Simulation summary

| Crystal | Space group | System | Method | Remark | Result |
|---|---|---|---|---|---|
| Al2Mn2Ge | P-3m1, no. 164 | - | DFT-HSE06 | doubtful | atomic volume 17.2 Å³ per atom |
| Sr2IrRuFe2Sn4 | C222 | on the lattice of Sr2IrRuFe2Ge4 | DFT-r2SCAN | - | magnetization M 0.51 Bohr magnetons per atom |
| Sn2CaSe3 | P-3m1, no. 164 | - | TASK | - | conduction-band effective mass 0.24 m₀ |
| CaCd4Zn2 | I4/mmm | - | DFT-HSE06 | - | ΔEf -0.14 eV/atom |
| MoNbSeTe3 | P3m1, no. 156 | - | DFT-r2SCAN | doubtful: it includes the strain energy of another functional's geometry | ΔEf -0.53 eV/atom |
| Sr2Bi2Se7 | Imma | - | DFT-r2SCAN | - | softest optical mode frequency at q = 0 (negative if unstable) -152.2 cm⁻¹ |
| Cd4MgSeTe4 | Imm2, no. 44 | - | HISS | - | atomic volume 33.0 Å³ per atom |
| La2MgSiO6 | I4/m, no. 87 | +2.4% (001) biaxial strain | DFT-r2SCAN | without LO-TO splitting | highest optical phonon frequency at Γ 758 cm⁻¹ |
| HfNi2Ge | P63/mmc | - | DFT-PBEsol | - | ΔEf -0.67 eV/atom |
| Ca3BaO4 | Cmmm, no. 65 | - | DFT-r2SCAN | without LO-TO splitting | highest optical phonon frequency at Γ 497 cm⁻¹ |
| ZnMg3O2S2 | C2, no. 5 | - | DFT-HSE06 | - | computed energy band gap 3.49 eV |
| Al2PdF6 | Fm-3m, no. 225 | in the unit cell of PdTl2F6 | DFT-PBEsol | doubtful | ⟨ε∞⟩ 3.702; long-wavelength refractive index n∞ averaged over polarisation directions 1.924 |
| InAg2BS4 | I-4, no. 82 | - | rSCAN | doubtful: it includes the strain energy of another functional's geometry | ΔEf -0.46 eV/atom |
| VTa3O10 | P1, no. 1 | - | DFT-PBEsol | - | atomic volume 11.5 Å³ per atom |
| K2Se (dipotassium selenide) | Fdd2, no. 43 | - | DFT-HSE06 | without LO-TO splitting | highest optical phonon frequency at Γ 153 cm⁻¹ |
| SnAuLa | P63/mmc, no. 194 | - | MACE-MPA-0 (machine-learned potential) | - | ΔEf -0.84 eV/atom |
| Sr4As2HBr | R-3m, no. 166 | - | DFT (LDA) | - | atomic volume 27.5 Å³ per atom |
| GaCoFe4 | P4/mmm, no. 123 | - | DFT-r2SCAN | - | magnetization M 2.03 Bohr magnetons per atom |
| BiSeBr (bismuth selenide bromide) | R3m, no. 160 | - | rev-vdW-DF2 | - | ΔEf -0.67 eV/atom |
| Ca3AlN3 | P4/mmm | +1% uniaxial strain along [001] | DFT-HSE06 | - | softest optical mode frequency at q = 0 (negative if unstable) 113.8 cm⁻¹ |
| InAuNiPd | Pmmm, no. 47 | -1% (001) biaxial strain | DFT-r2SCAN | - | computed energy band gap 0.00 eV |
| zinc blende SiGe | F-43m, no. 216 | +1.5% (111) biaxial strain | GFN1-xTB (tight binding) | - | atomic volume 23.6 Å³ per atom |
| Zn3Mg2S4Se | I-4m2, no. 119 | - | DFT-PBEsol | - | computed direct gap Eg,dir 2.297 eV |
| SrAg2GaAl | Imm2 | - | BEEF-vdW | - | atomic volume 23.3 Å³ per atom |